When regular Al–O bond, near-interface, Al<sub>2</sub>O<sub>3</sub> on Si(001) (1.8 Å into the amorphous Al2O3 from interface 1, the upper (001) face of Si against Al2O3, total charge 0, reaction: Al-O + H2O → Al-OH + H-O) is calculated with RPBE (remark: one path at one site in one model; an end point may not be fully relaxed; not checked against measurements), the final-state energy relative to the isolated neutral site and gas-phase H<sub>2</sub>O is 0.41 eV. When oxygen vacancy near the GeO<sub>2</sub>/Ge(001) interface (1.9 Å into the amorphous GeO2 from interface 1, total charge 0, reaction: Ge-Ge + H2O → Ge-OH + H-Ge) is calculated with DFT-HSE06 (remark: one path at one site in one model; may include a change elsewhere in the stack; the products have a lower arrangement; not checked against measurements), the final-state energy relative to the isolated neutral site and gas-phase H<sub>2</sub>O is 0.59 eV.